Calculated properties

compound, symmetry, method, result
orthorhombic NbF5, "Pnma, orthorhombic", HSE06 hybrid DFT, calculated direct gap E_g^dir 7.11 eV; bandgap calculated with spin–orbit coupling (SOC) 7.10 eV
tetragonal Rb2IrBr2F4, "I4/mmm, tetragonal", HSE06 hybrid DFT, calculated direct gap E_g^dir 1.92 eV
cubic K2CdPdF6, "Fm-3m, cubic", HSE06 hybrid DFT, calculated direct gap E_g^dir 3.47 eV
monoclinic Zn2VO4, "C2/m, monoclinic", r²SCAN+U, calculated direct gap E_g^dir 1.31 eV
triclinic C20H26N4O6, "P-1, triclinic", r²SCAN+rVV10, calculated direct gap E_g^dir 3.34 eV
monoclinic Y2Sc4C3S3, "C2/c, monoclinic", HSE06 hybrid DFT, calculated direct gap E_g^dir 1.13 eV; bandgap calculated with spin–orbit coupling (SOC) 0.51 eV
tetragonal ordered In0.5Al0.5Sb, "I-42d, tetragonal", HSE06 hybrid DFT, calculated direct gap E_g^dir 1.33 eV; bandgap calculated with spin–orbit coupling (SOC) 1.10 eV; calculated lowest direct bandgap including spin-orbit interaction 1.10 eV
tetragonal Li2LaAcF8, "I-4, tetragonal", HSE06 hybrid DFT, calculated direct gap E_g^dir 9.55 eV; bandgap calculated with spin–orbit coupling (SOC) 9.40 eV; calculated lowest direct bandgap including spin-orbit interaction 9.40 eV